Calculated properties

Within HSE06-D3(BJ)//r2SCAN+rVV10, the reaction Sc* + 3 F* + 3 Al(CH3)3(g) → Sc vacancy + Sc(CH3)3(g) + 3 AlF(CH3)2(g) at a top Sc atom (originally bonded to 5 F) on (100) ScF3 at the fivefold site (cell area 1.62 nm²) (remark: r2SCAN+rVV10 missed its lab check on which materials etch; the vacancy's form may be peculiar to r2SCAN+rVV10) is found to have an overall energy of reaction per atom etched of 7.50 eV. The etch reaction MgF2(s) + CH4(g) → MgF(CH3)(g) + HF(g) of bulk crystalline MgF2 in P42/mnm was studied in ωB97M-V//r2SCAN+rVV10 (remark: only r2SCAN+rVV10 has a lab check's verdict), where its overall energy of reaction per atom etched equals 6.14 eV. Within rev-vdW-DF2//r2SCAN+rVV10, the reaction Ca* + 2 F* + 2 HCl(g) → Ca vacancy + CaCl2(g) + 2 HF(g) at a top Ca atom (originally bonded to 7 F) on (111) CaF2 (cell area 1.52 nm²) (remark: r2SCAN+rVV10 missed its lab check on which materials etch) is found to have an overall energy of reaction per atom etched of 5.66 eV. The etch reaction ZrF4(s) + 4 NH3(g) → Zr(NH2)4(g) + 4 HF(g) of bulk crystalline ZrF4 in C2/c was studied in HSE06-D3(BJ)//r2SCAN+rVV10 (remark: only r2SCAN+rVV10 has a lab check's verdict), where its overall energy of reaction per atom etched equals 7.26 eV. The etch reaction 1/2 In2O3(s) + 3 HCl(g) + THF(g) → InCl3(THF)(g) + 1.5 H2O(g) of bulk crystalline In2O3 in Ia-3 was studied in ωB97M-V//r2SCAN+rVV10 (remark: only r2SCAN+rVV10 has a lab check's verdict; the last uptake includes an O atom's return to its site), where its overall energy of reaction per atom etched equals -1.34 eV. Within RPBE//r2SCAN+rVV10, the reaction Al* + 3 F* + 3 HI(g) → Al vacancy + AlI3(g) + 3 HF(g) at a top Al atom (originally bonded to 4 F and 2 O) on amorphous AlOF (on a reconstructed surface, cell area 1.39 nm²) (remark: r2SCAN+rVV10 missed its lab check on which materials etch; one site of one small amorphous model) is found to have an overall energy of reaction per atom etched of 3.87 eV. Within HSE06-D3(BJ)//r2SCAN+rVV10, the reaction Hf* + 4 F* + Hdmae(g) → Hf vacancy + HfF3(dmae)(g) + HF(g) (dmae = 2-dimethylaminoethoxide) at a top Hf atom (originally bonded to already come out onto the surface, 6.3 Å from its site, and has 6 F) on m-HfO2(-111) fluorinated to 18.3 F per nm² (on a reconstructed surface, cell area 1.31 nm²) (remark: r2SCAN+rVV10 missed its lab check on which materials etch; the surface has many rebuilt forms, and lower ones may exist; the surface is metastable, as it has a lower form) is found to have an overall energy of reaction per atom etched of 2.35 eV. The reaction Ga* + 3 F* + 3 HCl(g) → GaCl3(g) + 3 HF(g) at the added Ga atom (originally bonded to 6 F) on GaF3(01-12) with an extra GaF3 formula unit (cell area 2.01 nm²) was studied in r2SCAN+rVV10 (remark: this method missed its lab check on which materials etch), where its overall energy of reaction per atom etched equals 1.86 eV. Within ωB97M-V//r2SCAN+rVV10, the reaction Hf* + 4 F* + 4 HCl(g) → Hf vacancy + HfCl4(g) + 4 HF(g) at a top Hf atom (originally bonded to already come out onto the surface, 6.3 Å from its site, and has 6 F) on m-HfO2(-111) fluorinated to 18.3 F per nm² (on a reconstructed surface, cell area 1.31 nm²) (remark: r2SCAN+rVV10 missed its lab check on which materials etch; the surface has many rebuilt forms, and lower ones may exist; the surface is metastable, as it has a lower form) is found to have an overall energy of reaction per atom etched of 3.70 eV. The reaction Al* + 3 F* + 2 HBr(g) → Al vacancy + AlFBr2(g) + 2 HF(g) at a top Al atom (originally bonded to 3 O and 3 F) on fluorinated α-Al2O3(0001) with 15.3 F/nm² (cell area 1.37 nm²) was studied in r2SCAN+rVV10 (remark: this method missed its lab check on which materials etch), where its overall energy of reaction per atom etched equals 5.30 eV. Within RPBE//r2SCAN+rVV10, the reaction Al* + 3 F* + 2 Ga(NMe2)3(g) → Al vacancy + AlF(NMe2)2(g) + 2 GaF(NMe2)2(g) at a top Al atom (originally bonded to 5 F) on α-AlF3(01-12), five-coordinated site (cell area 1.92 nm²) (remark: r2SCAN+rVV10 missed its lab check on which materials etch) is found to have an overall energy of reaction per atom etched of 3.52 eV. Within RPBE//r2SCAN+rVV10, the reaction Ni* + 2 F* + 2 Sn(acac)2(g) → Ni vacancy + Ni(acac)2(g) + 2 SnF(acac)(g) at a top Ni atom (originally bonded to 5 F) on (110) NiF2 (cell area 1.20 nm²) (remark: r2SCAN+rVV10 missed its lab check on which materials etch; another spin state is close in energy) is found to have an overall energy of reaction per atom etched of 0.16 eV.